Simulation summary

Q: What does BEEF-vdW give for Sr4Li4As3P in Pm, No. 6 (P = 3 GPa)?
A: The m_e* is 0.52 m0.

Task: estimate the r²SCAN result for tetragonal scheelite VBiO4 in I41/a, No. 88 ([001] axis strained by -3%, remaining dimensions unchanged).
Answer: m_e* 1.10 m0

Q: What does LDA give for Ge2ZnO2Cl2 in C2/m, No. 12?
A: The m_e* is 0.66 m0.

Q: What does MS2 give for MgCd3S2Te2 in Pmm2, No. 25 (+0.8% isotropic strain within the (100) plane)?
A: The m_e* is 0.14 m0.

Q: What does PBEsol+D3 give for CCl2F2 in Fdd2, No. 43 (P = 4 GPa)?
A: The m_e* is 2.46 m0.

In the lab, unstrained CdSe (P63mc) shows an electron mass of 0.13 m_e (mean value).
Task: estimate the EV93 result for wurtzite CdSe in P63mc, No. 186 ([0001]–[11-20] shear strain: +4.5%).
Answer: m_e* 0.12 m0

Task: estimate the HSE06 result for CBr2O4 in Pna21, No. 33 (remark: doubtful).
Answer: m_e* 2.54 m0

Task: estimate the r²SCAN+D3(BJ) result for C12H12S4 in P21/c (at 6 GPa) (remark: doubtful: two programs disagree under rVV10).
Answer: m_e* 4.25 m0

Task: estimate the r²SCAN result for Mg4ZnCdO6 in C2 (+1% uniaxial strain along [010]).
Answer: m_e* 0.31 m0

Q: What does rMS-RPBEl give for Nb2Cd2O7 in C2/m, No. 12?
A: The m_e* is 1.39 m0.

In experiments on Ne (solid, Fm-3m) at ambient pressure, the electron mass is 0.5 m_e (from Wannier series of methyl iodide impurity, impurity absorption spectra).
Task: estimate the r²SCAN result for Ne in Im-3m, No. 229 (P = 2 GPa).
Answer: m_e* 0.74 m0

Q: What does r²SCAN give for Mg7Se5Te2 in R3m, No. 160?
A: The m_e* is 0.22 m0.

Task: estimate the r²SCAN result for HfO2 in Pbcn, No. 60 ([001] axis strained by +1.5%, remaining dimensions unchanged).
Answer: m_e* 1.00 m0

Task: estimate the BEEF-vdW result for MgHgZnCdS4 in Cm.
Answer: m_e* 0.14 m0

Q: What does TASK give for Pb2CdMgO4 in Pmm2, No. 25?
A: The m_e* is 0.73 m0.

Q: What does r²SCAN+D3(BJ) give for CCl3F3Si in C2/m, No. 12 (P = 1 GPa)?
A: The m_e* is 2.04 m0.